Simulation summary

| Crystal | Symmetry | System | Method | Remark | Result |
|---|---|---|---|---|---|
| TiO2 | P3221 | +1.6% (0001) biaxial strain | Buckingham (force field) | - | strain energy Es 1.257 meV atom⁻¹; average in-plane stress (tensile positive) 0.587 GPa |
| CaCdCl4 | - | sheet, +3% uniaxial strain in its plane, at right angles to a shortest lattice vector, other dimensions held | RPBE | - | strain energy Es 2.310 meV atom⁻¹; uniaxial stress (tension positive) 0.651 N/m |
| Sn2Ge5Si | I-42m | -2% (001) biaxial strain | PET-OMAD-S (machine-learned potential) | - | strain energy Es 5.286 meV atom⁻¹; average in-plane stress (tensile positive) -1.756 GPa |
| Cu3Ni | Pmmm | biaxially strained by -3.6% in the (001) plane, cell otherwise fixed | MEAM (force field) | - | strain energy Es 37.77 meV atom⁻¹; average in-plane stress (tensile positive) -15.97 GPa |
| LaSi2NbO8 | I-4m2 | +1.6% (100) biaxial strain | CHGNet 0.3.0+D3(BJ) (machine-learned potential) | - | strain energy Es 7.658 meV atom⁻¹; average in-plane stress (tensile positive) 6.281 GPa |
| Cd5Mg3 | P3m1 | uniaxial strain ∥ [1-100]: -1.5% | MACE-MPA-0 (machine-learned potential) | - | strain energy Es 0.347 meV atom⁻¹; uniaxial stress (tension positive) -0.332 GPa |
| ZnCdMg6O8 | C2/m | uniaxial strain ∥ [100]: +1.5% | MACE-MPA-0 (machine-learned potential) | - | strain energy Es 1.785 meV atom⁻¹; uniaxial stress (tension positive) 3.736 GPa |
| K3TaNb2O9 | Cmmm | +0.8% biaxial strain in the (001) plane | MACE-MPA-0 (machine-learned potential) | - | strain energy Es 2.024 meV atom⁻¹; average in-plane stress (tensile positive) 3.003 GPa |
| Al6MoTi | P4/mmm | uniaxial strain ∥ [001]: +1% | EAM (force field) | doubtful: it relaxed to a cell whose proportions differ from the given one's by over 8% | strain energy Es 0.185 meV atom⁻¹; uniaxial stress (tension positive) 0.362 GPa |
| Ga4ZnCdO8 | F-43m | uniaxial strain ∥ [110]: +2.4% | GFN1-xTB (tight binding) | - | strain energy Es 1.731 meV atom⁻¹; uniaxial stress (tension positive) 1.897 GPa |
| GaCu2ScO4 | P-3m1 | uniaxial ε_[0001] = +1.6%, ε⊥ = 0 | PBEsol | - | strain energy Es 3.790 meV atom⁻¹; uniaxial stress (tension positive) 6.726 GPa |
| fluorite MgF2 | Fm-3m | -3% uniaxial strain along [110] | PBE | - | strain energy Es 1.021 meV atom⁻¹; uniaxial stress (tension positive) -1.023 GPa |
| 1T-SnS2 | - | biaxially strained by -2.4% in the (0001) plane, cell otherwise fixed | r2SCAN+D3(BJ) | - | strain energy Es 15.02 meV atom⁻¹; average in-plane stress (tensile positive) -4.600 GPa |
| PtTiSi | Pnma | +1.6% (001) biaxial strain | PBEsol | - | strain energy Es 7.944 meV atom⁻¹; average in-plane stress (tensile positive) 5.418 GPa |
| BiSbSTe2 | Cm | biaxially strained by +1.6% in the (100) plane, cell otherwise fixed | PBE+D3(BJ) | - | strain energy Es 4.604 meV atom⁻¹; average in-plane stress (tensile positive) 1.525 GPa |
| MgGeN2 | R3m | biaxially strained by +2% in the (0001) plane, cell otherwise fixed | LAK | - | strain energy Es 10.66 meV atom⁻¹; average in-plane stress (tensile positive) 6.771 GPa |
| Ga3In2As5 | I-4m2 | uniaxial strain ∥ [110]: +2.25% | PBEsol | - | strain energy Es 2.449 meV atom⁻¹; uniaxial stress (tension positive) 1.455 GPa |
| ZrSi2O6 | C222 | +2.4% (001) biaxial strain | LDA | - | strain energy Es 5.477 meV atom⁻¹; average in-plane stress (tensile positive) 2.281 GPa |
| SnSi7 | Pm | -1% (001) biaxial strain | PET-OMat-S (machine-learned potential) | - | strain energy Es 2.360 meV atom⁻¹; average in-plane stress (tensile positive) -1.724 GPa |
| GeSi2O6 | C222 | -1.5% (001) biaxial strain | rigid-ion Morse (force field) | - | strain energy Es 2.774 meV atom⁻¹; average in-plane stress (tensile positive) -2.001 GPa |
| Bi8Te9 | R-3m | +1% (0001) biaxial strain | rVV10 | - | strain energy Es 1.316 meV atom⁻¹; average in-plane stress (tensile positive) 0.575 GPa |
| MoWSe4 | - | nanosheet, uniaxially strained in-plane by +2.4%, normal to a shortest lattice vector | PET-OMat-S (machine-learned potential) | - | strain energy Es 5.355 meV atom⁻¹; uniaxial stress (tension positive) 2.212 N/m |
| Zn2PBr | - | nanosheet, ε = +1.5% along the shortest lattice translation, zero transverse strain | PBEsol | - | strain energy Es 1.411 meV atom⁻¹; uniaxial stress (tension positive) 1.002 N/m |
| Zr2Hf3O10 | I4/mmm | +3% (001) biaxial strain | r2SCAN | doubtful: two programs disagree under PBEsol | strain energy Es 37.06 meV atom⁻¹ |
| Pd6Ge2Si | P-6 | +1.5% shear strain between [0001] and [11-20] | PET-OMAD-S (machine-learned potential) | - | strain energy Es 0.735 meV atom⁻¹; τ 1.092 GPa |
| AlInO3 | R3m | biaxially strained by -2.25% in the (10-10) plane, cell otherwise fixed | PBEsol | - | strain energy Es 15.97 meV atom⁻¹; average in-plane stress (tensile positive) -10.84 GPa |
| Cd5PbS3Se3 | Cm | sheared by +0.75% between the [100] and [010] axes | PBEsol | - | strain energy Es 0.028 meV atom⁻¹; τ 0.046 GPa |
| ZrGeO4 | I-4m2 | +1.5% (110) biaxial strain | PBEsol | - | strain energy Es 3.726 meV atom⁻¹; average in-plane stress (tensile positive) 3.315 GPa |
| B27 TiSi | - | uniaxial strain ∥ [010]: +0.5% | PET-OMat-S (machine-learned potential) | - | strain energy Es 0.203 meV atom⁻¹; uniaxial stress (tension positive) 0.923 GPa |
| MnAu2 | I4/mmm | +0.8% biaxial strain in the (001) plane | PET-OMat-S (machine-learned potential) | - | strain energy Es 0.730 meV atom⁻¹; average in-plane stress (tensile positive) 0.875 GPa |
| 21R-SiC | - | uniaxial strain ∥ [0001]: -1% | MACE-MPA-0 (machine-learned potential) | - | strain energy Es 1.761 meV atom⁻¹; uniaxial stress (tension positive) -5.392 GPa |
| ScTi3N4 | Pm-3m | +2% biaxial strain in the (001) plane, other dimensions held | GFN1-xTB (tight binding) | - | strain energy Es 10.13 meV atom⁻¹; average in-plane stress (tensile positive) 7.281 GPa |